Formula & Space group & Case & Functional & Remark & Result \\
\hline
orthorhombic RuMo2Nb3(010) surface & Cmmm, orthorhombic & 13.5 Å thick film & PBEsol & doubtful & density of states within about 0.2 eV of the Fermi energy 0.722 states/eV per atom \\
tetragonal InCu8(100) surface & I4/mmm, tetragonal & 7.8 Å thick film & r2SCAN+D3(BJ) & doubtful & density of states within about 0.2 eV of the Fermi energy 0.261 states/eV per atom \\
trigonal AlInPd4La2(10-10) surface & P-3m1, trigonal & 11.7 Å thick film & r2SCAN & doubtful & density of states within about 0.2 eV of the Fermi energy 0.554 states/eV per atom \\
Sn4SbP2 & R-3m & (10-11) surface, 10.5 Å film & HSE06 & - & density of states within about 0.2 eV of the Fermi energy 0.336 states/eV per atom \\
orthorhombic Ga2MoTi3(100) surface & Cmmm, orthorhombic & 8.5 Å thick film & TM & - & density of states within about 0.2 eV of the Fermi energy 1.013 states/eV per atom \\
monoclinic Ni2Zr5(100) surface & C2/c, monoclinic & 7.6 Å thick film & r2SCAN & - & density of states within about 0.2 eV of the Fermi energy 0.802 states/eV per atom \\
Pd3Mg2Sb & - & (11-20) surface slab, ~9 Å thick, indexed on the ordered crystal's axes, outermost Mg replaced by Ca & r2SCAN & - & density of states within about 0.2 eV of the Fermi energy 0.413 states/eV per atom \\
CoSn2 & I4/mcm & (101) surface, 6.1 Å film & r2SCAN+rVV10 & - & density of states within about 0.2 eV of the Fermi energy 0.647 states/eV per atom \\
ZrRuNiIn & F-43m & (110) surface, 4.5 Å film & HSE12s & - & density of states within about 0.2 eV of the Fermi energy 0.523 states/eV per atom \\
monoclinic Ti3Te4 & C2/m, monoclinic & - & r2SCAN & - & density of states within about 0.2 eV of the Fermi energy 0.845 states/eV per atom \\
SrGa2Al & Pnma & (001) surface, 5.7 Å film & PBEsol & - & density of states within about 0.2 eV of the Fermi energy 0.465 states/eV per atom \\
rhombohedral MoNbTi2C4 & R-3m, rhombohedral & - & HISS & - & density of states within about 0.2 eV of the Fermi energy 0.284 states/eV per atom \\
tetragonal ZrHfCN(100) surface & I-4m2, tetragonal & 9.2 Å thick film & r2SCAN & - & density of states within about 0.2 eV of the Fermi energy 0.158 states/eV per atom \\
Zr2TiZn3 & P4/mmm & - & PBEsol & - & density of states within about 0.2 eV of the Fermi energy 0.330 states/eV per atom; shear modulus (VRH average) 52.44 GPa; E_Hill 137.4 GPa; C11 153.5 GPa; C12 100.6 GPa; C13 106.0 GPa \\
monoclinic SnCuBa(110) surface & C2/m, monoclinic & 16.6 Å thick film & PBEsol & - & density of states within about 0.2 eV of the Fermi energy 0.472 states/eV per atom \\
tetragonal BiAu3Mg2 & P4/mmm, tetragonal & - & r2SCAN+SOC & - & density of states within about 0.2 eV of the Fermi energy 0.386 states/eV per atom \\
orthorhombic PdZrSb(001) surface & Pnma, orthorhombic & 7.9 Å thick film & HSE06 & - & density of states within about 0.2 eV of the Fermi energy 0.529 states/eV per atom \\
Ag3Cu2 & P4/nmm & (101) surface, 11.2 Å film & HSE12 & - & density of states within about 0.2 eV of the Fermi energy 0.234 states/eV per atom \\
tetragonal InZn2Au2 & P4/mbm, tetragonal & - & HSE06 & - & density of states within about 0.2 eV of the Fermi energy 0.218 states/eV per atom \\
ZrIn3 & - & (100) film, about 11 Å thick & HSE06 & - & density of states within about 0.2 eV of the Fermi energy 0.579 states/eV per atom \\
rhombohedral RhRu5(10-10) surface & R32, rhombohedral & 8.1 Å thick film & vdW-DF-C09 & - & density of states within about 0.2 eV of the Fermi energy 1.489 states/eV per atom \\
Fe2Al & I4/mmm & (100) surface, 4.3 Å film & PBEsol & - & density of states within about 0.2 eV of the Fermi energy 1.232 states/eV per atom; spin polarization near the Fermi level -61.29 %; largest single-site spin moment (m_max) 2.703 μ_B \\
tetragonal Al5Ni2PtCo2 & P4/mmm, tetragonal & - & r2SCAN & - & density of states within about 0.2 eV of the Fermi energy 0.399 states/eV per atom \\
cubic PtRhGe(110) surface & F-43m, cubic & 10.1 Å thick film & r2SCAN+SOC & - & density of states within about 0.2 eV of the Fermi energy 0.450 states/eV per atom \\